Formula	Symmetry	System	Functional	Result
KYS$_{2}$ (potassium yttrium sulfide)	P$\bar{3}$m1	cell parameters taken from KBiS$_{2}$	r2SCAN	frequency of the lowest Γ-point optical mode (negative values denote imaginary frequencies) 72.31 cm^-1; ε$_{∞}$ (isotropic average) 4.272; long-wavelength index of refraction (isotropic average) 2.067; refractive index difference n$_{e}$ − n$_{o}$ -0.238
MgLaNi$_{2}$P$_{2}$ (magnesium lanthanum nickel phosphide)	P$\bar{3}$m1	under biaxial strain of -1.5% in the (11$\bar{2}$0) plane, other dimensions fixed	MS0	density of states within about 0.2 eV of the Fermi energy 0.416 states/eV per atom; strain energy per atom 6.975 meV/atom; mean in-plane stress (negative in compression) -4.721 GPa